{"formula": "gas-phase dissociation Ni(OH)(dmamp)⁻ → Ni(OH) + dmamp⁻", "case": "dmamp: 1-dimethylamino-2-methyl-2-propoxo", "xc": "ωB97M-V//ωB97X-D3(BJ)", "remark": "not checked against measurements", "reaction energy for dissociation at 0 K [eV]": 3.13}
{"formula": "gas-phase dissociation SeMe(NHtBu)⁻ (in loosely held pieces) → Se(NHtBu) + CH3⁻", "xc": "ωB97M-V//ωB97X-D3(BJ)", "remark": "not checked against measurements; the ion is at best metastable", "reaction energy for dissociation at 0 K [eV]": 2.16}